DFT results

| Compound | Functional | Shortest Rh-Rh bond length at the adsorbate/surface interface [Å] | Closest C(ads)–Rh(surf) contact [Å] | d_max(Rh-C) within the adsorbate [Å] | d_max(C-H) within the adsorbate [Å] | Adsorbate Rh–H bond length [Å] | Adsorbate C–O bond length [Å] |
|---|---|---|---|---|---|---|---|
| Rh(CH3)(CO)2 adsorbed on Rh(211) | rev-vdW-DF2 | 2.66 | 2.00 | 2.37 | 1.15 | 1.93 | 1.18 |